Calculations on oxygen-vacancy–hydrogen complex near the amorphous SiO₂/amorphous InGaZnO₄ interface (model no. 2) (a-SiO₂ side of interface 2, d = 0.5 Å) with r2SCAN (remark: one site in one model; includes a wider rearrangement of the stack; the passivant doesn't stay bonded at the defect; its depth differs with its charge; not checked against measurements) yield a binding energy relative to interstitial H 5.0 Å into amorphous SiO₂, bound positive, Fermi level at the amorphous InGaZnO₄ valence band edge of 0.69 eV.